| formula | space group | method | result | measured |
|---|---|---|---|---|
| trigonal K2SnAs2S6 | P-3 | r2SCAN+rVV10 | average partial charge on potassium by Bader partitioning 0.83 e; average partial charge on tin by Bader partitioning 1.69 e; average partial charge on arsenic by Bader partitioning 0.82 e; average partial charge on sulfur by Bader partitioning -0.83 e | - |
| monoclinic Cd4SiS6 | Cc | r²SCAN | elastic constant C11 68.3 GPa; elastic constant C12 31.2 GPa; elastic constant C13 26.3 GPa; elastic constant C22 65.6 GPa; elastic constant C23 29.3 GPa; elastic constant C33 71.2 GPa | - |
| monoclinic SrPd3As2 | C2/m | r²SCAN | E_f -0.78 eV/atom | - |
| CaCO3 | P21 | r²SCAN | energy above the hull (EAH) 15 meV atom⁻¹; cohesion energy 6.06 eV/atom; density ρ 2.80 g cm⁻³ | CaCO3 (R-3c): cohesive energy 5.916 eV per atom; CaCO3 (calcite, R-3c): density 2.71 g/cm³ (at STP) |